formula, space group, method, remark, energy of mixing from HfZrTi2O8 and HfSnTi2O8 in the I-4 structure [meV/atom]
Ti4SnZrHf2O16, "C2, no. 5", DFT-r2SCAN, doubtful: the cell and its end members may not have kept one structure, -0.200